formula; space group; case; method; remark; maximum zone-center phonon frequency (no LO-TO splitting) [cm^-1]
Ba2ZrTiO6; Fm-3m, cubic; -1% (001) biaxial strain; rigid-ion Morse (force field); without LO-TO splitting; 875
cubic ZrN; -; at a pressure of 7.5 GPa; AM05; without LO-TO splitting; 527
Ba2SrTi3O9; Cmmm, orthorhombic; -; rigid-ion Morse (force field); without LO-TO splitting; 694
AlCu; P4/mmm, tetragonal; +2.25% (001) biaxial strain; PBE+D3; without LO-TO splitting; 264
L12 VPd3; -; -; SevenNet-l3i5 (machine-learned potential); "not the ground state; without LO-TO splitting"; 228
Ta3WSi8; Immm; -; MACE-MPA-0 (machine-learned potential); without LO-TO splitting; 368
LiPdGa2; Fm-3m, cubic; -; r2SCAN meta-GGA; without LO-TO splitting; 355
SbScSe2Te; R3m, rhombohedral; -; PET-OMAD-S+D3(BJ) (machine-learned potential); without LO-TO splitting; 264